Computed values

Compound & Symmetry & Case & Functional & Remark & Result \\
\hline
InAl5N3P3 & P3m1 & neutral N interstitial, 48-atom cell, from the pure elements & r2SCAN-L & doubtful: it includes the strain energy of another functional's geometry & defect formation energy -0.83 eV \\
SrY$_{4}$Se$_{5}$ & R$\bar{3}$m & - & DFT (r2SCAN) & - & enthalpy of formation -2.09 eV atom⁻¹ \\